First-principles data

Within PBEsol on HSE06 geometries, the Ti interstitial in diamond cubic Si (net charge +2, S = 1 spin state, roughly trigonal (C_3v)) is found to have an integrated spin density summed over all Si sites of 1.08 electrons and an integrated spin density summed over all Ti sites of 0.92 electrons.